Relaxed structures from a DFT study of SiH3SiH2SiH2 adsorbed on Si-terminated CoSi2(111) precovered with 6.3 CH2CHCH2 per nm²

They can include metastable forms and reference structures, such as a clean host or a free molecule. Learned potentials proposed many of the starting structures, and made any amorphous part.

A slab (C21Co36H42Si75), relaxed in rev-vdW-DF2 with the first 54 atoms held:
174
Lattice="11.3475 0 0 -5.6737 9.8272 0 0 0 32.5" pbc="T T F"
Si 0 2.184 6
Si 3.783 2.184 6
Si 7.565 2.184 6
Si -1.891 5.46 6
Si 1.891 5.46 6
Si 5.674 5.46 6
Si -3.782 8.735 6
Si 0 8.735 6
Si 3.783 8.735 6
Co 1.891 1.092 6.772
Co 5.674 1.092 6.772
Co 9.456 1.092 6.772
Co 0 4.368 6.772
Co 3.783 4.368 6.772
Co 7.565 4.368 6.772
Co -1.891 7.643 6.772
Co 1.891 7.643 6.772
Co 5.674 7.643 6.772
Si 0 0 7.544
Si 3.783 0 7.544
Si 7.565 0 7.544
Si -1.891 3.276 7.544
Si 1.891 3.276 7.544
Si 5.674 3.276 7.544
Si -3.783 6.552 7.544
Si 0 6.552 7.544
Si 3.783 6.552 7.544
Si 1.891 1.092 9.088
Si 5.674 1.092 9.088
Si 9.456 1.092 9.088
Si 0 4.368 9.088
Si 3.783 4.368 9.088
Si 7.565 4.368 9.088
Si -1.891 7.643 9.088
Si 1.891 7.643 9.088
Si 5.674 7.643 9.088
Co 0 0 9.861
Co 3.783 0 9.861
Co 7.565 0 9.861
Co -1.891 3.276 9.861
Co 1.891 3.276 9.861
Co 5.674 3.276 9.861
Co -3.783 6.552 9.861
Co 0 6.552 9.861
Co 3.783 6.552 9.861
Si 0 2.184 10.633
Si 3.783 2.184 10.633
Si 7.565 2.184 10.633
Si -1.891 5.46 10.633
Si 1.891 5.46 10.633
Si 5.674 5.46 10.633
Si -3.782 8.735 10.633
Si 0 8.735 10.633
Si 3.783 8.735 10.633
Si -0.004 0.042 12.149
Si -3.755 6.575 12.123
Si 0.024 6.561 12.146
Si 3.777 6.599 12.143
Si 3.86 0.048 12.191
Si 7.542 0.028 12.159
Si 1.948 3.215 12.167
Si 5.666 3.261 12.151
Si 9.446 3.285 12.158
Co 1.913 5.452 12.899
Co -3.762 8.799 12.883
Co 0.029 2.224 13.034
Co -1.883 5.518 12.986
Co 5.691 5.527 12.956
Co 0.079 8.712 13.031
Co 7.474 2.191 13.137
Co 3.729 8.785 13.053
Co 3.851 2.166 13.222
Si 9.442 1.162 13.52
Si 0.016 4.418 13.518
Si 3.791 4.41 13.486
Si 7.585 4.406 13.529
Si -1.886 7.705 13.528
Si 5.697 7.715 13.467
Si 1.906 1.055 13.713
Si 1.867 7.521 13.774
Si 5.659 0.943 13.927
Si 5.734 4.82 15.174
Si 3.771 8.064 15.246
Si -3.752 8.243 15.191
Si -0.01 1.639 15.339
Si -1.884 4.927 15.31
Si 1.885 5.047 15.259
Si 7.533 1.595 15.445
Si 0.078 8.346 15.412
Si 3.762 1.584 15.537
Co 9.471 0.451 15.59
Co 3.765 3.805 15.603
Co 5.727 6.993 15.551
Co 0.027 3.829 15.652
Co 7.599 3.766 15.676
Co -1.829 7.137 15.678
Co 1.805 0.52 16.022
Co 1.919 7.097 16.271
Co 5.687 0.625 16.475
Si 3.968 5.907 16.527
Si 5.586 9.118 16.488
Si 9.472 2.692 16.645
Si 7.567 6.037 16.579
Si 1.867 2.822 16.675
Si -0.075 5.995 16.718
Si 2.111 9.297 16.705
Si 5.592 2.943 16.771
Si -1.949 9.175 16.775
H 1.618 7.14 17.855
C 1.384 0.031 18.068
H 5.608 4.743 18.274
C 5.818 9.047 18.337
C 6.762 0.835 18.404
C -2.967 9.232 18.418
C 5.418 0.476 18.533
H 1.245 1.035 18.451
H 7.095 1.862 18.492
C -1.401 2.445 18.527
H -0.436 2.974 18.531
H 3.014 3.728 18.515
H 8.168 4.885 18.523
C 7.883 5.948 18.487
Si 3.001 6.487 18.515
H 10.222 1.383 18.573
H 3.096 1.987 18.576
C 2.391 2.829 18.564
C 5.777 3.696 18.576
H 0.475 4.682 18.59
C -0.231 5.52 18.592
H -2.522 6.487 18.627
C 2.131 9.629 18.551
H -1.225 5.067 18.659
H 6.01 8.038 18.703
H 6.853 3.609 18.767
H -3.127 8.221 18.799
H 4.716 1.226 18.886
H -0.429 9.292 18.911
H 8.749 0.171 18.954
H 2.342 5.268 19.027
H 5.086 9.545 18.979
H 1.745 8.797 19.142
H -2.464 9.801 19.21
H 5.888 6.226 19.463
C 6.969 6.241 19.64
C 1.61 2.849 19.833
C 9.216 2.821 19.771
C 0.05 6.36 19.791
H -1.53 7.799 19.819
C 5.052 3.472 19.862
H 8.815 3.837 19.854
H 1.023 3.748 20.043
H 4.155 4.081 20.015
C -0.635 7.398 20.288
H 0.915 6.031 20.38
H 2.184 0.985 20.713
Si 3.44 7.457 20.657
C 1.618 1.915 20.795
H 6.311 2.049 20.832
H 4.633 8.351 20.758
H 9.514 1.03 20.89
C 9.106 2.043 20.855
C 5.427 2.687 20.88
C 7.396 6.474 20.887
H -2.889 6.477 21.141
H 2.264 8.276 21.096
H -0.322 7.879 21.218
H 1.042 2.06 21.711
H 6.691 6.658 21.698
H 8.613 2.406 21.759
H 4.845 2.664 21.803
H 2.6 4.707 22.092
Si 3.563 5.819 22.347
H 4.926 5.249 22.536
H 3.156 6.514 23.608
